Simulation summary

Co4AlSe8 (F-43m, cubic) by r²SCAN => states at the Fermi level per eV per atom of its element (Co 3d) 1.08, states at the Fermi level per eV per atom of its element (Al 3p) 0.040, states at the Fermi level per eV per atom of its element (Se 4p) 0.76